{"compound": "monoclinic Ga8Ge2O15", "space_group": "C2/m, no. 12", "system": "wavelength: 633, thickness: 10", "method": "r2SCAN, from the optical spectrum", "plasma energy of the free electrons [eV]": 2.42}
{"compound": "Y5Ge13", "space_group": "Cmme", "system": "wavelength: 633, thickness: 10", "method": "r2SCAN, from the optical spectrum", "plasma energy of the free electrons [eV]": 3.74}
{"compound": "Li7MgCu4Ge4", "space_group": "P-43m", "system": "wavelength: 633, thickness: 10", "method": "PBEsol, from the optical spectrum", "plasma energy of the free electrons [eV]": 6.09}
{"compound": "cubic Sr3NdGe4O12", "space_group": "Im-3m, no. 229", "method": "r2SCAN+rVV10, from the optical spectrum", "plasma energy of the free electrons [eV]": 3.44}
{"compound": "trigonal HoMg2S3", "space_group": "P-3m1, no. 164", "method": "r2SCAN+rVV10, from the optical spectrum", "plasma energy of the free electrons [eV]": 3.58}
{"compound": "Na4Li2GeSbS2", "space_group": "I4/mmm", "method": "r2SCAN, from the optical spectrum", "plasma energy of the free electrons [eV]": 4.67}
{"compound": "tetragonal Na3IrB", "space_group": "P4/nmm, no. 129", "method": "r2SCAN, from the optical spectrum", "plasma energy of the free electrons [eV]": 4.28}
{"compound": "tetragonal Y4ZnS3", "space_group": "I4/mmm, no. 139", "method": "r2SCAN, from the optical spectrum", "plasma energy of the free electrons [eV]": 2.52}
{"compound": "trigonal BaC3F", "space_group": "P-3m1, no. 164", "method": "r2SCAN, from the optical spectrum", "plasma energy of the free electrons [eV]": 3.93}
{"compound": "monoclinic Ni2Rh2Ir", "space_group": "C2/m, no. 12", "system": "wavelength: 633, thickness: 10", "method": "r2SCAN, from the optical spectrum", "plasma energy of the free electrons [eV]": 5.73}
{"compound": "tetragonal Bi5Ga2O5F6", "space_group": "P4/mmm, no. 123", "system": "wavelength: 555, thickness: 200", "method": "r2SCAN, from the optical spectrum", "plasma energy of the free electrons [eV]": 2.57}
{"compound": "Y9Sn4Se10", "space_group": "C2/m", "method": "r2SCAN, from the optical spectrum", "plasma energy of the free electrons [eV]": 3.66}
{"compound": "cubic Sr12Nd4O15", "space_group": "Im-3m, no. 229", "method": "r2SCAN, from the optical spectrum", "plasma energy of the free electrons [eV]": 3.62}
{"compound": "Y8CuP5S3", "space_group": "P63/mmc", "method": "r2SCAN, from the optical spectrum", "plasma energy of the free electrons [eV]": 3.56}
{"compound": "cubic Ba2C3", "space_group": "I-43d, no. 220", "method": "r2SCAN, from the optical spectrum", "plasma energy of the free electrons [eV]": 1.17}
{"compound": "tetragonal Ca3In4O8", "space_group": "I4/mmm, no. 139", "method": "r2SCAN, from the optical spectrum", "plasma energy of the free electrons [eV]": 3.81}
{"compound": "trigonal Ti3Si2N6", "space_group": "P-3m1, no. 164", "method": "r2SCAN, from the optical spectrum", "plasma energy of the free electrons [eV]": 3.23}
{"compound": "Ga7N6", "space_group": "R3m", "method": "r2SCAN, from the optical spectrum", "plasma energy of the free electrons [eV]": 3.05}
{"compound": "In3SbTe2", "space_group": "Immm", "method": "r2SCAN+rVV10, from the optical spectrum", "plasma energy of the free electrons [eV]": 5.85}
{"compound": "Bi3IrO7", "space_group": "Cmcm", "method": "r2SCAN, from the optical spectrum", "plasma energy of the free electrons [eV]": 2.28}
{"compound": "orthorhombic Sc18CO6N11", "space_group": "Pmm2, no. 25", "method": "r2SCAN, from the optical spectrum", "plasma energy of the free electrons [eV]": 4.58}
{"compound": "cubic MnPtAs", "space_group": "F-43m, no. 216", "method": "r2SCAN, from the optical spectrum", "plasma energy of the free electrons [eV]": 4.65}
{"compound": "tetragonal Ta2Zn3Al14Ge", "space_group": "P4/nmm, no. 129", "method": "r2SCAN, from the optical spectrum", "plasma energy of the free electrons [eV]": 5.22}
{"compound": "cubic NH4Ga4F12", "space_group": "I-43m, no. 217", "method": "r2SCAN, from the optical spectrum", "plasma energy of the free electrons [eV]": 3.00}
{"compound": "BaBi2", "space_group": "I4/mmm", "method": "r2SCAN, from the optical spectrum", "plasma energy of the free electrons [eV]": 5.81}
{"compound": "rhombohedral Ca4HoAl15", "space_group": "R-3m, no. 166", "system": "wavelength: 532, thickness: 10", "method": "PBEsol, from the optical spectrum", "plasma energy of the free electrons [eV]": 5.01}
{"compound": "Ba3La2Ge2Se4", "space_group": "R-3m", "system": "wavelength: 555, thickness: 200", "method": "PBEsol, from the optical spectrum", "plasma energy of the free electrons [eV]": 2.11}
{"compound": "orthorhombic Li2B", "space_group": "Cmcm, no. 63", "method": "r2SCAN, from the optical spectrum", "plasma energy of the free electrons [eV]": 4.34}
{"compound": "Ba15O14", "space_group": "R-3m", "method": "r2SCAN, from the optical spectrum", "plasma energy of the free electrons [eV]": 1.19}
{"compound": "hexagonal CaAg2Al3", "space_group": "P6/mmm, no. 191", "method": "r2SCAN, from the optical spectrum", "plasma energy of the free electrons [eV]": 5.48}
{"compound": "trigonal Ga10ON8", "space_group": "P3m1, no. 156", "method": "r2SCAN, from the optical spectrum", "plasma energy of the free electrons [eV]": 2.47}
{"compound": "orthorhombic Al15Si3P11", "space_group": "Pmm2, no. 25", "method": "r2SCAN, from the optical spectrum", "plasma energy of the free electrons [eV]": 2.22}